Computed values

GGA-PBEsol run on Mg2Pd5P2 (P4/mmm), Au substituting for Pd (14-fold site), 1 in 20 finished: density of states N(E) averaged over approximately E_F ± 0.4 eV = 0.239 states/eV per atom
r²SCAN+rVV10 run on PdTa2Se6 (C2/m) finished: density of states N(E) averaged over approximately E_F ± 0.4 eV = 0.156 states/eV per atom
r²SCAN run on Cr3Si-type RhNb3, Mg dopant on a Nb site (Mg_{Nb}), 1/24 substitution finished: density of states N(E) averaged over approximately E_F ± 0.4 eV = 0.753 states/eV per atom
LDA run on Co2ZrY (P4/mmm), Ca dopant on an Y site (Ca_{Y}), 1/8 substitution finished: density of states N(E) averaged over approximately E_F ± 0.4 eV = 0.888 states/eV per atom, spin polarization P close to the Fermi level = -3.53 %, total spin moment m_s of the cell = 3.732 μB, largest single-site spin moment (m_max) = 0.324 μB
OFR2 run on MoHf10Ge5 (Pm), mid pair finished: density of states N(E) averaged over approximately E_F ± 0.4 eV = 0.659 states/eV per atom
HSE run on SrNi2Al9 (P6/mmm), Pd substituting for Ni, 1 in 12 finished: density of states N(E) averaged over approximately E_F ± 0.4 eV = 0.291 states/eV per atom
optB88-vdW run on Nb2La2O5S2 (I4/mmm), neutral Nb vacancy defect (v_{Nb}), 33-atom supercell finished: density of states N(E) averaged over approximately E_F ± 0.4 eV = 0.095 states/eV per atom
GGA-PBEsol run on In2Pt3 (P63/mmc), Ag dopant on an In site (Ag_{In}) (site 2 of 3), 1/16 substitution finished: density of states N(E) averaged over approximately E_F ± 0.4 eV = 0.365 states/eV per atom
r²SCAN run on Pd3ScCa2As4 (P-4m2), neutral As vacancy defect (v_{As}) (site 2 of 3), 40-atom supercell finished: density of states N(E) averaged over approximately E_F ± 0.4 eV = 0.337 states/eV per atom
LDA run on AgSbTe2 (silver antimony telluride) (P-3m1), neutral antisite Ag on the Sb sublattice (Ag_{Sb}) (site 2 of 2), 36-atom supercell finished: density of states N(E) averaged over approximately E_F ± 0.4 eV = 0.445 states/eV per atom
GGA-PBEsol run on SnPtLa (P31m), In dopant on a Sn site (In_{Sn}), 1/9 substitution finished: density of states N(E) averaged over approximately E_F ± 0.4 eV = 0.344 states/eV per atom
GGA-PBEsol run on Pt2Si3 (P63/mmc) finished: density of states N(E) averaged over approximately E_F ± 0.4 eV = 0.267 states/eV per atom
GGA-PBEsol run on Al2HfMg (P4/mmm) finished: density of states N(E) averaged over approximately E_F ± 0.4 eV = 0.341 states/eV per atom
LDA run on NiIrSi (F-43m), Ga dopant on a Si site (Ga_{Si}), 1/8 substitution finished: density of states N(E) averaged over approximately E_F ± 0.4 eV = 0.482 states/eV per atom
LDA run on SnGaBaSb3 (P21/m) finished: density of states N(E) averaged over approximately E_F ± 0.4 eV = 0.237 states/eV per atom
GGA-PBEsol run on Ta5B2P (Fmmm), Sn dopant on a Ta site (Sn_{Ta}) (4-fold site), 1/20 substitution finished: density of states N(E) averaged over approximately E_F ± 0.4 eV = 0.325 states/eV per atom
r²SCAN run on PtFe3 (Pm-3n) finished: density of states N(E) averaged over approximately E_F ± 0.4 eV = 0.500 states/eV per atom, spin polarization P close to the Fermi level = -46.81 %, largest single-site spin moment (m_max) = 3.078 μB [lab value: PtFe3 (Cu3Au type, Pm-3m): ordered moment = 2.7 μB (for Fe, 4.2 K, atomically ordered)]
LDA run on Au2Y5Sb (I4/mcm), neutral native Y interstitial (Y_{i}), 32-atom supercell finished: density of states N(E) averaged over approximately E_F ± 0.4 eV = 0.911 states/eV per atom
HSE run on TaMoN (P4/nmm), Sb substituting for Mo, 6.25% Sb finished: density of states N(E) averaged over approximately E_F ± 0.4 eV = 0.197 states/eV per atom
optB88-vdW run on Sn4TaSe10 (P-3m1), Cl dopant on a Se site (Cl_{Se}) (site 2 of 5), 1/30 substitution finished: density of states N(E) averaged over approximately E_F ± 0.4 eV = 0.275 states/eV per atom
r²SCAN run on MoV2 (Fd-3m), neutral Mo vacancy defect (Va_{Mo}), 24-atom supercell finished: density of states N(E) averaged over approximately E_F ± 0.4 eV = 1.002 states/eV per atom
r²SCAN run on In7Rh4Y3 (P-1) finished: density of states N(E) averaged over approximately E_F ± 0.4 eV = 0.528 states/eV per atom
GGA-PBEsol run on MoTiC (R3m), N dopant on a C site (N_{C}) (site 2 of 2), 1/8 substitution finished: density of states N(E) averaged over approximately E_F ± 0.4 eV = 0.720 states/eV per atom
r²SCAN run on SnPd2Sc2 (P4/mbm), Ga dopant on a Sn site (Ga_{Sn}), 1/6 substitution finished: density of states N(E) averaged over approximately E_F ± 0.4 eV = 0.553 states/eV per atom